Simulation summary

DFT-r2SCAN gives HfOS in P213 a cohesive energy E_c including the spin-orbit interaction of 6.73 eV/atom.